r2SCAN run on Pt2RhMg3 [P-3m1], neutral Pt-on-Mg antisite defect (next to 7 Pt and 1 Rh), 48-atom host supercell, chemical potentials taken from the elemental phases finished: E_f = 2.0 eV
LDA run on ZrTaS4 [P2/m], neutral Ta interstitial, 24-atom host supercell, chemical potentials taken from the elemental phases (remark: doubtful: it includes the strain energy of another functional's geometry) finished: E_f = -0.8 eV
PBEsol run on Sc8C3Se4O [R-3m], neutral Sc vacancy defect (next to 2 C and 1 O), 32-atom host supercell, chemical potentials taken from the elemental phases finished: E_f = 3.9 eV
LDA run on Mo3TiTe8 [P-6m2], neutral Ti interstitial, 36-atom host supercell, chemical potentials taken from the elemental phases (remark: doubtful: it includes the strain energy of another functional's geometry) finished: E_f = 0.6 eV
HSE06 run on Ag2ThRb2Se4 [C2/m], neutral Ag vacancy defect, 27-atom host supercell, chemical potentials taken from the elemental phases (remark: doubtful: it includes the strain energy of another functional's geometry) finished: E_f = 1.5 eV
PET-OMAD-S (machine-learned potential) run on Rh6Ca2B [Fm-3m], neutral Rh vacancy defect, 36-atom host supercell, chemical potentials taken from the elemental phases finished: E_f = 1.2 eV
MACE-MPA-0 (machine-learned potential) run on Sc4CSb2 [I4/mmm], neutral Sc vacancy (14-fold site), 35-atom cell, from the pure elements finished: E_f = 2.1 eV
r2SCAN run on NbTaCN [P3m1], neutral C vacancy defect (site 3 of 3), 48-atom host supercell, chemical potentials taken from the elemental phases finished: E_f = 1.3 eV
WC run on Li2S [Pnma], neutral Li vacancy defect (4-fold site), 48-atom simulation cell, Li-rich chemical potentials (remark: doubtful: it includes the strain energy of another functional's geometry) finished: E_f = 3.1 eV
PET-OMat-S (machine-learned potential) run on AgLuCs2Cl6 [Fm-3m], neutral Cs vacancy defect, 40-atom host supercell, chemical potentials taken from the elemental phases finished: E_f = 3.8 eV
r2SCAN run on Hf2CN [R3m], neutral C interstitial, 28-atom cell, from the pure elements finished: E_f = 1.2 eV
PBEsol run on AuRu2Nb2 [P4/mbm], neutral Au vacancy defect, 30-atom host supercell, chemical potentials taken from the elemental phases finished: E_f = 2.5 eV
PBEsol run on Co2LaSiP [I4mm], neutral Si vacancy defect, 25-atom host supercell, chemical potentials taken from the elemental phases finished: E_f = 3.0 eV
PET-OMat-S (machine-learned potential) run on Hf4SSe6Te [Cm], neutral Te-on-Se antisite defect (site 4 of 6), 36-atom host supercell, chemical potentials taken from the elemental phases (remark: doubtful: it includes the strain energy of another functional's geometry) finished: E_f = 0.9 eV
MACE-MPA-0 (machine-learned potential) run on Pb7MgSe8 [P-1], neutral Se vacancy defect (site 2 of 4), 32-atom host supercell, chemical potentials taken from the elemental phases finished: E_f = 1.9 eV
PBEsol run on Ir7Nb5 [Pmm2], neutral Ir vacancy defect (site 3 of 5), 24-atom simulation cell, Ir-rich chemical potentials finished: E_f = 2.7 eV
PET-OMat-S (machine-learned potential) run on Au4Mg5Ge [P4/mmm], neutral Mg vacancy defect (site 3 of 3), 40-atom host supercell, chemical potentials taken from the elemental phases finished: E_f = 1.3 eV
PBEsol run on ordered GaAs0.75Sb0.25 [Pmm2], neutral As vacancy defect (site 1 of 2), 32-atom host supercell, chemical potentials taken from the elemental phases finished: E_f = 3.1 eV
r2SCAN+D3(BJ)-ATM run on Rh6BaGe4 [P-6m2], neutral Ge vacancy defect (10-fold site), 33-atom host supercell, chemical potentials taken from the elemental phases finished: E_f = 3.3 eV
BEEF-vdW run on Pb5S4Te [Immm], neutral Pb vacancy (site 1 of 3), 30-atom cell, from the pure elements (remark: doubtful: it includes the strain energy of another functional's geometry) finished: E_f = 1.8 eV
r2SCAN run on Co3IrRu3Ta [P-4m2], neutral Co vacancy defect (next to 4 Co, 4 Ir and 4 Ru), 32-atom host supercell, chemical potentials taken from the elemental phases finished: E_f = 1.6 eV
HSE06 run on Co4ScMgB4 [P4/mmm], neutral Mg vacancy defect, 40-atom host supercell, chemical potentials taken from the elemental phases (remark: doubtful: it includes the strain energy of another functional's geometry) finished: E_f = 2.8 eV
PBEsol run on Cr2NiAg2Se6 [C2/m], neutral Ag-on-Cr antisite defect, 33-atom host supercell, chemical potentials taken from the elemental phases finished: E_f = 1.3 eV
r2SCAN+rVV10 run on In7GaTe3Se5 [P3m1], neutral In vacancy (site 2 of 7), 48-atom cell, from the pure elements (remark: doubtful: it includes the strain energy of another functional's geometry) finished: E_f = 2.1 eV